When Ba1 K2 Mo2 O8 in R-3m, rhombohedral is calculated with r²SCAN, the ΔHf is -2.5 eV/atom.
When a Mg1 Mo1 N2(0001) slab in P63/mmc, hexagonal is calculated with r²SCAN (remark: may be polar), the surface formation energy is 3.8 J m⁻².
When Mg2 O6 Sb1 Sc1 in R-3, rhombohedral is calculated with r²SCAN, the atomic volume is 11 Å3/atom.
When Ge8 Ru15 Ti9 in Amm2, orthorhombic is calculated with r²SCAN, the max. atomic moment is 1.10 μB, the net magnetization is 0.00 T, the absolute spin polarisation at the Fermi level is 0.00 % and the energetic preference for ferromagnetism over the lowest-lying alternative ordering is -13 meV per magnetic atom.
We ran r²SCAN on NaCaAlGeO5 in P21 and found that its ΔHf is -2.6 eV/atom.
We ran r2SCAN+rVV10 on CdZn2MnN16H32Cl8 in P2/m and found that its modulus of elasticity in shear is 15 GPa and its modulus of elasticity is 39 GPa.
We ran r²SCAN on MgReN2 in P63/mmc and found that its max. atomic moment is 0.28 μB, its net magnetization is 0.00 T, its absolute spin polarisation at the Fermi level is 0.00 % and its energetic preference for ferromagnetism over the lowest-lying alternative ordering is -5 meV per magnetic atom.
When Ag1 Se6 Ti3 in P-31m, trigonal is calculated with r²SCAN (remark: the magnetic order is undecided), the total magnetic moment per atom is 0.0 μB/atom.
We ran r²SCAN on an Al1 Cu2 In1 S1 Se3(11-1) slab in P1, triclinic and found that its surface formation energy is 0.5 J m⁻².
When Ga1 Si3 Ta5 in Pnma, orthorhombic is calculated with r²SCAN, the atomic volume is 16 Å3/atom.
When Ca2 Hf1 O4 in Pmc21, orthorhombic is calculated with r²SCAN, the ΔHf is -3.5 eV/atom.
We ran r²SCAN on Ru3SeS5 in P212121 and found that its ε_elec from r2SCAN is 14.81.
When Ir15 Mo5 Os4 in P-6m2, hexagonal is calculated with r²SCAN, the atomic volume is 14 Å3/atom.
When Ce16 Cu2 O40 Zr3 in I4/m, tetragonal is calculated with r²SCAN, the modulus of elasticity in shear is 77 GPa and the modulus of elasticity is 203 GPa.
We ran r²SCAN on a B2 Ta3(001) slab in P4/mbm, tetragonal and found that its surface formation energy is 3.8 J m⁻².
We ran HSE on antifluorite Na2O and found that its computed band gap is 3.5 eV.
When an O16 Pt1 W4 Zn3(010) slab in P-1, triclinic (on: cation) is calculated with r2SCAN+U, the adsorption energy for CO bound to a cationic metal or metalloid centre is -2.74 eV, the adsorption energy for H2O bound to a cationic metal or metalloid centre is -1.69 eV and the E_ads(CO) − E_ads(H2O) on a metal or metalloid ion is -1.05 eV.
When N9 P1 Ra1 Si5 in Pmn21, orthorhombic is calculated with HSE, the computed band gap is 4.7 eV.
We ran GGA-PBEsol on the (110) surface of VSeS in Imma (remark: perhaps lowered by a distortion) and found that its surface formation energy is 0.3 J m⁻².
We ran r²SCAN on CsSi27Sb3 in Pmma and found that its ρ is 2.91 g/cm3, its formation energy with respect to competing phases is 20 meV per atom and its cohesive energy Ec is 4.36 eV/atom.
When Al3 Co1 Ti2 in P-4m2, tetragonal is calculated with r²SCAN, the average vacancy-set energy is 1.54 eV.
We ran r2SCAN+rVV10 on Ag1 Ga1 Mg2 Te5 Zn1 in C2221, orthorhombic and found that its ρ is 4.99 g/cm3 and its cohesive energy Ec is 3.02 eV/atom.
We ran r²SCAN on LiZn2Ta2F15 in R-3c and found that its atomic volume is 14 Å3/atom.
When Al2 As4 Ge1 Zn1 in P-42m, tetragonal is calculated with HSE, the computed smallest direct gap is 0.82 eV and the computed electronic band gap Eg with SOC included is 0.35 eV.
When HoRh2P2 in I4/mmm is calculated with r²SCAN, the bulk modulus is 184 GPa.
When Bi3 C7 Cs1 in P-6, hexagonal is calculated with r2SCAN+rVV10, with faces that a learned potential relaxed and DFT didn't, the nanoparticle formation energy ΔEf at a size of 5 nm, using slab models relaxed only with a machine-learned interatomic potential is 0.080 eV/atom.
We ran HSEsol on Be8 Mg3 Sn1 Te12 in P1, triclinic and found that its computed band gap is 1.3 eV.
We ran r²SCAN on a neutral Al vacancy in Ni7PdAl2 in P4/m (Al-rich) and found that its defect formation energy is 3.3 eV.
We ran r²SCAN on Co3 Cu2 Pt1 in P-3m1, trigonal (remark: the magnetic order is undecided) and found that its max. atomic moment is 2.05 μB, its net magnetization is 0.98 T, its absolute spin polarisation at the Fermi level is 42 % and its energetic preference for ferromagnetism over the lowest-lying alternative ordering is 1 meV per magnetic atom.
When Ag2 Au4 Pt3 in P-3m1, trigonal is calculated with r2SCAN+rVV10, the total magnetic moment per atom is 0.0 μB/atom.
When CdPtO3 in Pnma is calculated with r²SCAN, the total magnetic moment per atom is 0.0 μB/atom.
When Cs3 Li3 Rb1 Te3 in P4/nmm, tetragonal is calculated with r2SCAN+rVV10, the ΔHf is -1.1 eV/atom.